First-principles data

crystal; symmetry; case; functional; remark; result
Au5Ag; P2/m; +2.4% biaxial strain in the (001) plane, other dimensions held; PBE; doubtful; energy difference ΔE with respect to the unstrained lattice 16.15 meV/atom
BaSrTi2O6 (BST50); P4mm; +3% (001) biaxial strain, out-of-plane dimension fixed; CHGNet 0.3.0 (machine-learned potential); -; "energy difference ΔE with respect to the unstrained lattice 24.65 meV/atom; mean in-plane normal stress in the tension-positive convention 9.492 GPa"
Ge2SiN4; Pm; +3.6% shear strain between [001] and [010]; PBEsol; -; "energy difference ΔE with respect to the unstrained lattice 3.397 meV/atom; τ_shear 2.574 GPa"
NbHf2TiO8; P2; uniaxial strain ε = -0.75% along [010]; MACE-MPA-0 (machine-learned potential); -; "energy difference ΔE with respect to the unstrained lattice 0.263 meV/atom; uniaxial stress (tension positive) -0.822 GPa"
HfTi3O8; Cm; +1% biaxial strain in the (100) plane; PET-OMAD-S (machine-learned potential); doubtful; "energy difference ΔE with respect to the unstrained lattice 1.669 meV/atom; mean in-plane normal stress in the tension-positive convention 2.156 GPa"
zinc blende cadmium sulfide; -; (001) biaxial strain, ε = +2%; Stillinger-Weber (force field); -; "energy difference ΔE with respect to the unstrained lattice 7.103 meV/atom; mean in-plane normal stress in the tension-positive convention 2.230 GPa"
SiGe; Amm2; +2.4% (100) biaxial strain, out-of-plane dimension fixed; PBE; -; "energy difference ΔE with respect to the unstrained lattice 14.16 meV/atom; mean in-plane normal stress in the tension-positive convention 4.067 GPa"
HgCd3S3Se; Pm; uniaxial strain ε = +3% along [001]; SevenNet-l3i5 (machine-learned potential); -; "energy difference ΔE with respect to the unstrained lattice 3.288 meV/atom; uniaxial stress (tension positive) 1.318 GPa"
ZnCd7S4Te4; R3m; uniaxial strain ε = +3% along [0001]; PBE; -; "energy difference ΔE with respect to the unstrained lattice 5.088 meV/atom; uniaxial stress (tension positive) 1.857 GPa"
AlGaPSb; Pmm2; [010], [001] shear strain component = +6.75%; PET-OMAD-S (machine-learned potential); -; "energy difference ΔE with respect to the unstrained lattice 14.50 meV/atom; τ_shear 2.805 GPa"
SnSiO4; Cmmm; +1.6% uniaxial strain along [100]; CHGNet 0.3.0 (machine-learned potential); -; "energy difference ΔE with respect to the unstrained lattice 2.673 meV/atom; uniaxial stress (tension positive) 5.245 GPa"
wurtzite boron nitride; -; uniaxial strain ε = +2% along [0001]; SevenNet-l3i5 (machine-learned potential); -; "energy difference ΔE with respect to the unstrained lattice 5.598 meV/atom; uniaxial stress (tension positive) 14.86 GPa"
Nb3Mn8Al; P3m1; -3% biaxial strain in the (0001) plane; PBE; doubtful; energy difference ΔE with respect to the unstrained lattice 27.76 meV/atom
wurtzite cadmium telluride; -; [0001], [1-100] shear strain component = +0.75%; PET-OMat-S (machine-learned potential); -; "energy difference ΔE with respect to the unstrained lattice 0.051 meV/atom; τ_shear 0.071 GPa"
Al4P2AsSb; Pmm2; (010) biaxial strain, ε = -3%; GFN1-xTB (tight binding); -; "energy difference ΔE with respect to the unstrained lattice 16.17 meV/atom; mean in-plane normal stress in the tension-positive convention -3.883 GPa"
wurtzite boron arsenide; -; (0001) biaxial strain, ε = -1.2%; GFN1-xTB (tight binding); -; "energy difference ΔE with respect to the unstrained lattice 5.064 meV/atom; mean in-plane normal stress in the tension-positive convention -5.317 GPa"
Ba2FeNbO6; P4/mmm; +2.4% biaxial strain in the (001) plane, other dimensions held; CHGNet 0.3.0 (machine-learned potential); -; "energy difference ΔE with respect to the unstrained lattice 16.24 meV/atom; mean in-plane normal stress in the tension-positive convention 7.503 GPa"
Mg2Li; P6_3/mmc; uniaxial strain ε = +2% along [0001]; PBE; -; "energy difference ΔE with respect to the unstrained lattice 1.453 meV/atom; uniaxial stress (tension positive) 1.280 GPa"
ZnMgO2; R3m; (0001) biaxial strain, ε = +1.6%; PET-MAD-S 1.6 (machine-learned potential); -; "energy difference ΔE with respect to the unstrained lattice 5.149 meV/atom; mean in-plane normal stress in the tension-positive convention 4.200 GPa"
MgPbS2; Pmmn; +1% uniaxial strain along [100]; MACE-MPA-0 (machine-learned potential); -; "energy difference ΔE with respect to the unstrained lattice 0.565 meV/atom; uniaxial stress (tension positive) 0.797 GPa"
Pb2SiSe4; P2_1/c; uniaxial strain ε = +1% along [001]; GFN1-xTB (tight binding); -; "energy difference ΔE with respect to the unstrained lattice 0.259 meV/atom; uniaxial stress (tension positive) 0.298 GPa"
HfZrO4 (HZO); Pmmn; uniaxial strain ε = -0.8% along [001]; PBE; -; "energy difference ΔE with respect to the unstrained lattice 0.707 meV/atom; uniaxial stress (tension positive) -2.127 GPa"
Al4Cu2NiPt; Pmmm; -3% (001) biaxial strain, out-of-plane dimension fixed; PET-OMat-S (machine-learned potential); -; "energy difference ΔE with respect to the unstrained lattice 24.00 meV/atom; mean in-plane normal stress in the tension-positive convention -10.37 GPa"
SnGe; P3m1; (0001) biaxial strain, ε = -1.2%; GFN1-xTB (tight binding); -; "energy difference ΔE with respect to the unstrained lattice 2.211 meV/atom; mean in-plane normal stress in the tension-positive convention -1.079 GPa"